Simulation summary

crystal	case	functional	remark	result
amorphous Ga-Zn mixed oxide with a molar Ga-to-Zn ratio of 1:2	Zn atom (bonded to 4 O; to 5 O without the defect; 3.89 Å from the defect) at an O vacancy (charge +2; the missing O was bonded to 1 Ga and 3 Zn; nearest metals Ga at 2.1 Å, Zn at 2.3 Å, Zn at 2.4 Å, Zn at 2.5 Å and Zn at 3.2 Å)	HSE06 on r²SCAN geometries	such values missed their lab check; a learned potential made the glass	QCC C_Q for Zn-67 -21.9 MHz
amorphous Ga-Zn mixed oxide with a molar Ga-to-Zn ratio of 1:1	Zn atom (neighbours O at 1.91, 2.01 and 2.06 Å; H at 1.64 Å; nearest metal Zn at 2.87 Å; 1.64 Å from the defect) at an O vacancy holding one H (charge -1; as H on metal; the missing O was bonded to 2 Ga and 1 Zn; nearest metals Ga at 1.4 Å, Ga at 2.0 Å, Zn at 2.0 Å, Ga at 3.3 Å and Ga at 3.5 Å)	r²SCAN	such values missed their lab check; a learned potential made the glass; metals trap two of the electrons; includes a lasting rearrangement of the glass	QCC C_Q for Zn-67 -24.6 MHz; EFG asymmetry parameter η 0.70
amorphous In-Zn mixed oxide with a molar In-to-Zn ratio of 1:5	Zn atom (neighbours O at 1.95, 1.98 and 1.99 Å; H at 1.61 Å; nearest metal Zn at 2.82 Å; 1.61 Å from the defect) at interstitial H (charge -1; as H on metal; nearest metals Zn at 1.6 Å, Zn at 1.7 Å, Zn at 2.4 Å, Zn at 2.5 Å and In at 3.1 Å)	LAK on r²SCAN geometries	such values missed their lab check; a learned potential made the glass; usually not the lowest form at this charge	QCC C_Q for Zn-67 -8.5 MHz; EFG asymmetry parameter η 0.42
amorphous Ga-Zn mixed oxide with a molar Ga-to-Zn ratio of 1:5	Zn atom (bonded to 4 O; 3.61 Å from the defect) (the lower in coupling of 2 such) at an O vacancy holding one H (charge -1; as H on metal; the missing O was bonded to 4 Zn; nearest metals Zn at 1.9 Å, Zn at 2.0 Å, Zn at 2.1 Å, Zn at 2.2 Å and Zn at 3.4 Å)	r²SCAN	such values missed their lab check; a learned potential made the glass; it may ionize in a larger cell; metals trap two of the electrons, and in HSE06 such forms are almost never as stable as charge +1	QCC C_Q for Zn-67 18.2 MHz; EFG asymmetry parameter η 0.77
amorphous In-Zn mixed oxide with a molar In-to-Zn ratio of 1:1	Zn atom (bonded to 5 O; 2.68 Å from the defect) at an O vacancy (charge +2; the missing O was bonded to 2 In and 2 Zn; nearest metals In at 2.4 Å, In at 2.7 Å, Zn at 2.7 Å, Zn at 2.7 Å and Zn at 2.7 Å)	r²SCAN	such values missed their lab check; a learned potential made the glass	QCC C_Q for Zn-67 18.7 MHz; EFG asymmetry parameter η 0.66
amorphous In-Ga-Zn oxide (In:Ga:Zn = 3:2:1)	Zn atom (bonded to 4 O; 3.74 Å from the defect) at an O vacancy (charge +2; the missing O was bonded to 1 In, 1 Ga and 1 Zn; nearest metals Ga at 2.2 Å, In at 2.5 Å, Zn at 2.6 Å, In at 3.1 Å and Ga at 3.5 Å)	r²SCAN	such values missed their lab check; a learned potential made the glass	QCC C_Q for Zn-67 -25.0 MHz; EFG asymmetry parameter η 0.55
amorphous oxide with a metal composition of In:Ga:Zn = 1:1:2	Zn atom (bonded to 4 O at 1.86 to 2.01 Å), pristine, quenched model 8	HSE06 on r²SCAN geometries	such values missed their lab check; a learned potential made the glass	QCC C_Q for Zn-67 -18.4 MHz
amorphous In-Zn oxide (In:Zn = 1:2)	Zn atom (bonded to 4 O at 1.95 to 2.07 Å), defect-free, quenched sample 4	r²SCAN	such values missed their lab check; a learned potential made the glass	QCC C_Q for Zn-67 -24.6 MHz; EFG asymmetry parameter η 0.55
amorphous In-Ga-Zn oxide (In:Ga:Zn = 1:3:2)	Zn atom (bonded to 4 O; 3.73 Å from the defect) at an O vacancy holding one H (charge -1; as H on metal; the missing O was bonded to 2 Ga and 1 Zn; nearest metals Ga at 1.5 Å, Ga at 1.7 Å, Zn at 2.3 Å, Ga at 3.2 Å and Ga at 3.3 Å)	HSE06 on r²SCAN geometries	such values missed their lab check; a learned potential made the glass; metals trap two of the electrons, and in HSE06 such forms are almost never as stable as charge +1	QCC C_Q for Zn-67 -20.5 MHz
amorphous In-Ga-Zn oxide (In:Ga:Zn = 2:3:1)	Zn atom (bonded to 4 O; 2.80 Å from the defect) at an O vacancy holding two H (charge +2; as one H on metal and a hydroxyl; the missing O was bonded to 1 In, 2 Ga and 1 Zn; nearest metals Ga at 1.8 Å, Ga at 2.3 Å, In at 2.4 Å, Zn at 2.8 Å and Ga at 3.4 Å)	HSE06 on r²SCAN geometries	such values missed their lab check; a learned potential made the glass	QCC C_Q for Zn-67 37.7 MHz
amorphous oxide with a metal composition of In:Ga:Zn = 1:3:6	Zn atom (bonded to 4 O; 3.26 Å from the defect) at interstitial H (charge +1; as a hydroxyl; nearest metals Zn at 2.2 Å, Zn at 2.4 Å, Ga at 2.4 Å, In at 2.7 Å and Zn at 2.8 Å)	r²SCAN	such values missed their lab check; a learned potential made the glass	QCC C_Q for Zn-67 22.3 MHz; EFG asymmetry parameter η 0.82
amorphous oxide with a metal composition of In:Ga:Zn = 2:1:3	Zn atom (bonded to 4 O; to 3 O without the defect; 3.43 Å from the defect) at an O vacancy (charge +2; the missing O was bonded to 1 Ga and 2 Zn; nearest metals Zn at 2.0 Å, Ga at 2.4 Å, Zn at 2.7 Å, Zn at 2.8 Å and Ga at 3.3 Å)	LAK on r²SCAN geometries	such values missed their lab check; a learned potential made the glass; includes a lasting rearrangement of the glass	QCC C_Q for Zn-67 39.1 MHz
amorphous oxide with a metal composition of In:Ga:Zn = 3:1:1	Zn atom (bonded to 4 O at 1.87 to 2.06 Å), pristine, quenched model 5	HSE06 on r²SCAN geometries	such values missed their lab check; a learned potential made the glass	QCC C_Q for Zn-67 30.2 MHz
amorphous In-Zn oxide (In:Zn = 2:1)	Zn atom (neighbours O at 1.97, 2.00 and 2.03 Å; H at 1.64 Å; nearest metal Zn at 2.97 Å; 1.64 Å from the defect) at interstitial H (charge -1; as H on metal; nearest metals Zn at 1.6 Å, Zn at 1.8 Å, Zn at 2.9 Å, In at 2.9 Å and In at 3.1 Å)	HSE06 on r²SCAN geometries	such values missed their lab check; a learned potential made the glass; usually not the lowest form at this charge	QCC C_Q for Zn-67 -15.5 MHz; EFG asymmetry parameter η 0.33
amorphous oxide with a metal composition of In:Ga:Zn = 1:1:4	Zn atom (bonded to 3 O and 1 H; to 4 O without the defect; 1.67 Å from the defect) at an O vacancy with one H 3.4 Å away (charge -1; as H on metal; the missing O was bonded to 1 Ga and 2 Zn; the metals nearest to the vacant site are Zn at 1.6 Å, Zn at 1.7 Å, Zn at 2.1 Å, Zn at 2.2 Å and Zn at 3.3 Å)	LAK on r²SCAN geometries	such values missed their lab check; a learned potential made the glass; it may ionize in a larger cell; metals trap two of the electrons, and in HSE06 such forms are almost never as stable as charge +1; includes a lasting rearrangement of the glass	QCC C_Q for Zn-67 42.7 MHz
amorphous Ga-Zn mixed oxide with a molar Ga-to-Zn ratio of 2:1	Zn atom (bonded to 4 O; 2.75 Å from the defect) at interstitial H (charge -1; as a hydroxyl; nearest metals Ga at 2.5 Å, Zn at 2.6 Å, Ga at 2.7 Å, Zn at 2.7 Å and Zn at 2.9 Å)	r²SCAN	such values missed their lab check; a learned potential made the glass; metals trap two of the electrons; includes a lasting rearrangement of the glass	QCC C_Q for Zn-67 25.4 MHz; EFG asymmetry parameter η 0.69
amorphous oxide with a metal composition of In:Ga:Zn = 5:1:3	Zn atom (bonded to 5 O; 3.45 Å from the defect) at an O vacancy (charge 0; the missing O was bonded to 2 In and 2 Zn; nearest metals Zn at 1.5 Å, In at 1.9 Å, In at 2.0 Å, Zn at 2.9 Å and Zn at 3.5 Å)	LAK on r²SCAN geometries	such values missed their lab check; a learned potential made the glass; the structure isn't a minimum in HSE06	QCC C_Q for Zn-67 -12.0 MHz
amorphous In-Ga-Zn oxide (In:Ga:Zn = 1:4:1)	Zn atom (neighbours O at 1.91, 2.23 and 2.26 Å; H at 1.73 Å; nearest metal Ga at 2.91 Å; 1.73 Å from the defect) at an O vacancy holding two H (charge 0; as two H on metals; the missing O was bonded to 1 In, 1 Ga and 1 Zn; nearest metals Zn at 2.1 Å, Ga at 2.2 Å, In at 2.6 Å, Ga at 2.8 Å and Zn at 3.1 Å)	LAK on r²SCAN geometries	such values missed their lab check; a learned potential made the glass	QCC C_Q for Zn-67 -35.2 MHz; EFG asymmetry parameter η 0.88
amorphous In-Zn oxide (In:Zn = 1:3)	Zn atom (bonded to 4 O; 2.68 Å from the defect) at an O vacancy holding two H (charge 0; as two H on metals; the missing O was bonded to 4 Zn; nearest metals Zn at 1.7 Å, Zn at 2.0 Å, Zn at 2.5 Å, Zn at 3.1 Å and Zn at 3.4 Å)	r²SCAN	such values missed their lab check; a learned potential made the glass; includes a lasting rearrangement of the glass	QCC C_Q for Zn-67 -19.8 MHz; EFG asymmetry parameter η 0.85
amorphous oxide with a metal composition of In:Ga:Zn = 2:1:2	Zn atom (bonded to 4 O; 2.39 Å from the defect) at an O vacancy holding two H (charge +2; as one H on metal and a hydroxyl; the missing O was bonded to 1 In, 1 Ga and 1 Zn; nearest metals Ga at 1.7 Å, In at 2.3 Å, Zn at 2.4 Å, In at 3.3 Å and Zn at 3.4 Å)	HSE06 on r²SCAN geometries	such values missed their lab check; a learned potential made the glass; the sign means little, as η is near 1	QCC C_Q for Zn-67 23.8 MHz
amorphous Ga-Zn mixed oxide with a molar Ga-to-Zn ratio of 5:1	Zn atom (bonded to 5 O at 1.95 to 2.11 Å), pristine, quenched model 8	HSE06 on r²SCAN geometries	such values missed their lab check; a learned potential made the glass; the sign means little, as η is near 1	QCC C_Q for Zn-67 -12.7 MHz
amorphous In-Zn mixed oxide with a molar In-to-Zn ratio of 5:1	Zn atom (bonded to 4 O; 3.72 Å from the defect) at an O vacancy holding one H (charge +1; as H on metal; the missing O was bonded to 4 In; nearest metals In at 2.0 Å, In at 2.3 Å, In at 2.5 Å, In at 2.9 Å and Zn at 3.4 Å)	HSE06 on r²SCAN geometries	such values missed their lab check; a learned potential made the glass	QCC C_Q for Zn-67 -23.2 MHz
amorphous InGaZnO4 quenched at 3 K/ps	Zn atom (bonded to 4 O; 3.35 Å from the defect) at an O vacancy holding one H (charge -1; as H on metal; the missing O was bonded to 1 In, 1 Ga and 2 Zn; nearest metals Zn at 1.3 Å, Ga at 1.9 Å, Zn at 1.9 Å, In at 2.6 Å and Ga at 3.2 Å)	HSE06 on r²SCAN geometries	such values missed their lab check; a learned potential made the glass; it may ionize in a larger cell; metals trap two of the electrons, and in HSE06 such forms are almost never as stable as charge +1	QCC C_Q for Zn-67 25.4 MHz